DFT results

Within SOGGA, a neutral vacancy on the F sublattice in TiNa2F6 (P-31m) (27-atom cell) is found to have a net magnetic moment of the simulation cell (spin only) of 1 Bohr magnetons and a max. atomic spin moment ms of 0.580 Bohr magnetons.
Within r²SCAN, Te substituting for Se (site 2 of 3) in Cd3ZnSSe3 (P3m1) (1 in 12) is found to have a computed largest Eg near the Fermi energy of 0.919 eV and a computed HOMO-LUMO gap of 0.919 eV.
Within r²SCAN, Pb3SnF12 (P4/mmm) is found to have a mh* (harmonic average over directions) of 0.855 m0 and a formation energy referenced to the Fm-3m phases of SnF3 and PbF3 of -121.3 meV/atom.
Zn6Hg4SeSTe8 (Cm) was studied in r²SCAN, where its density ρ equals 6.506 g cm⁻³, its average nearest-neighbor distance equals 2.606 Å, its cell length a equals 35.81 Å, its unit cell dimension b equals 4.385 Å, its lattice constant c equals 7.582 Å and its conventional unit cell angle β equals 94.12 °.
A neutral Si vacancy (site 3 of 3) in ScNiSi3 (Cmmm) (50-atom cell) was studied in r²SCAN, where its electronic DOS in a window of about ±0.4 eV centered on the Fermi energy equals 0.285 states/eV per atom.
A P dopant on a Se site (5-fold site) in Y2CaSe4 (P2/m) (1 in 16) was studied in r²SCAN, where its cell length a equals 7.047 Å, its unit cell dimension b equals 4.133 Å, its lattice constant c equals 7.173 Å, its average bond length at the dopant site (5 nearest neighbors) equals 2.901 Å and its relative change in volume per atom equals -0.222 %.
Within HSE06, a W dopant on a Sc site in zircon-type VScO4 (1 in 6) (remark: doubtful: it includes the strain energy of another functional's geometry) is found to have a substitutional energy of 6.4 eV.
Within HSE06, Ni4Fe3Mn3 (P4/mmm) is found to have a total magnetic moment per atom of 2.2 μ_B/atom.
Within HSE06, MnAg2SiS4 (I-42m) is found to have an enthalpy of formation of -0.7 eV per atom.
Within r²SCAN, a Br dopant on a Si site in B20 RuSi (1 in 16) is found to have a computed HOMO-LUMO gap of 0.000 eV.
V11Pt (Immm) was studied in r²SCAN, where its cell length a equals 4.272 Å, its unit cell dimension b equals 5.980 Å, its lattice constant c equals 12.49 Å, its density ρ equals 7.859 g cm⁻³, its average nearest-neighbor distance equals 2.520 Å and its separation of the closest pair of atoms equals 2.496 Å.
Cu substituting for Rh in TiRh3 (Pm-3m) (16.7% Cu) was studied in SG4, where its electronic DOS in a window of about ±0.4 eV centered on the Fermi energy equals 0.838 states/eV per atom.